Calculated properties

## Cd3Al2SnO8 (space group Cm)
AM05 results
calculated minimum vertical band gap: 1.004 eV